Simulation summary

VSiC2 (space group Pm) was studied in PBE, where its mean distance between the vanadium site and the 4 closest atoms equals 1.965 Å.